Computed values

HISS run on Pt2AuIn [P4/mmm] finished: calculated band gap E_g = 0.00 eV
LDA run on ScCuGe [P-62m] finished: calculated band gap E_g = 0.00 eV
evGW0@r2SCAN run on tetragonal BaO2, biaxially strained by -3% in the (110) plane finished: calculated band gap E_g = 4.12 eV
r2SCAN+D3(BJ) run on K3ZnF6 [P-1], biaxially strained by -3% in the (001) plane (remark: doubtful: a missing or small moment may come from starting with too little spin, or none) finished: calculated band gap E_g = 0.00 eV